First-principles data

At the r2SCAN level, monoclinic double perovskite Sr2SmNbO6 shows a valence-band separation Ev1 − Ev2 of 0.00 eV.
According to r²SCAN+rVV10, C10H8BrN3O2 (space group P-1, No. 2) has a valence-band separation Ev1 − Ev2 of 0.00 eV.